Calculations on interstitial Ag at the Frank partial of interstitial type in Si in Fd-3m (Burgers vector 1/3⟨111⟩, line along ⟨110⟩, fault plane (111), core structure: 5/7 ring, with every atom fourfold, one defect per 15.4 Å of line) with r²SCAN (remark: not checked against measurements) yield a Fermi level above the bulk VBM at which the defect at the core changes between charge states +1 and 0 of 0.35 eV.
Calculations on Na substituting for Ga at an a-type threading edge dislocation (TED) in hexagonal gallium nitride in P6<sub>3</sub>mc (Burgers vector 1/3⟨11-20⟩, line along [0001], glide plane (1-100), core structure: 5/7 ring, one defect per 10.4 Å of line) with HSE06 on r2SCAN geometries (remark: not checked against measurements) yield a charge transition level ε(-1/-2) in the bulk, relative to the VBM of 1.07 eV.
Calculations on interstitial C at the ⟨a+c⟩ mixed TD in hexagonal aluminum nitride in P6<sub>3</sub>mc (b = 1/3⟨11-23⟩, line direction [0001], slip plane (1-100), lowest-energy core found, one defect every 10.0 Å along the line) with r²SCAN (remark: not checked against measurements) yield a charge transition level ε(-1/-2) in the bulk, relative to the VBM of 3.68 eV.
With r²SCAN, we obtain for C interstitial at an a-type TED in hexagonal silicon carbide in P6<sub>3</sub>mc (4H polytype, b = 1/3⟨11-20⟩, line direction [0001], slip plane (1-100), lowest-energy core found, defect spacing 10.1 Å along the line) (remark: not checked against measurements) a Fermi level above the bulk VBM at which the defect at the core changes between charge states +1 and 0 of 0.76 eV, a charge transition level ε(+2/+1) in the bulk, relative to the VBM of 0.62 eV, a charge transition level ε(+1/0) in the bulk, relative to the VBM of 1.12 eV, a charge transition level ε(0/-1) in the bulk, relative to the VBM of 2.22 eV and a charge transition level ε(-1/-2) in the bulk, relative to the VBM of 2.35 eV.
Calculations on O_i at the P-terminated core of the 30° Shockley partial in cubic indium phosphide in F-43m (Burgers vector 1/6⟨112⟩, line along ⟨110⟩, glide plane (111), core structure: glide set, with its core atoms paired along the line, one defect per 16.7 Å of line) with r²SCAN (remark: not checked against measurements) yield a Fermi level above the bulk VBM at which the defect at the core changes between charge states 0 and -2 of 0.79 eV.
Calculations on S_C at the 30° Shockley partial in cubic carbon in Fd-3m (Burgers vector 1/6⟨112⟩, line along ⟨110⟩, glide plane (111), core structure: glide set, with its core atoms paired along the line, one defect per 10.1 Å of line) with HSE06 on r2SCAN geometries (remark: not checked against measurements) yield a charge transition level ε(+1/0) in the bulk, relative to the VBM of 3.65 eV and a charge transition level ε(0/-1) in the bulk, relative to the VBM of 5.23 eV.